r2SCAN gives SrInCuS3 (Cmcm) (remark: without LO-TO splitting) a highest-frequency Γ mode without LO–TO splitting of 286 cm^-1.
MACE-MPA-0+D3(BJ) (machine-learned potential) gives Hf2TiS6 (P-3m1) (+2% biaxial strain in the (0001) plane, other dimensions held) (remark: without LO-TO splitting) a highest-frequency Γ mode without LO–TO splitting of 331 cm^-1.
PBEsol gives Sc3Sb (Pm-3n) (remark: without LO-TO splitting) a highest-frequency Γ mode without LO–TO splitting of 300 cm^-1.
SOGGA gives VRuCu2 (P4/mmm) (remark: without LO-TO splitting) a highest-frequency Γ mode without LO–TO splitting of 273 cm^-1.
r2SCAN gives AgAu2TeSe3I (Cm) (under uniaxial strain of +3% in the [001] direction, other dimensions fixed) (remark: without LO-TO splitting) a highest-frequency Γ mode without LO–TO splitting of 215 cm^-1.
r2SCAN gives Hf2RhAu3 (P4mm) (remark: without LO-TO splitting) a highest-frequency Γ mode without LO–TO splitting of 168 cm^-1.
rigid-ion Morse (force field) gives CaZn3O4 (Amm2) (remark: without LO-TO splitting) a highest-frequency Γ mode without LO–TO splitting of 714 cm^-1.
r2SCAN predicts that Au5InF8 (I-4m2) (remark: without LO-TO splitting) has a highest-frequency Γ mode without LO–TO splitting of 475 cm^-1.
r2SCAN predicts that RbAlSi (P-6m2) (at the lattice parameters of CsAlSi) (remark: without LO-TO splitting) has a highest-frequency Γ mode without LO–TO splitting of 438 cm^-1.
N12 gives NbO (Pm-3m) (under uniaxial strain of +0.5% in the [111] direction) (remark: without LO-TO splitting) a highest-frequency Γ mode without LO–TO splitting of 549 cm^-1.
r2SCAN predicts that PtAg3 (Pm-3m) (at 8 gigapascals) (remark: without LO-TO splitting) has a highest-frequency Γ mode without LO–TO splitting of 201 cm^-1.
r2SCAN gives In3PAsSb (P3m1) (remark: without LO-TO splitting) a highest-frequency Γ mode without LO–TO splitting of 302 cm^-1.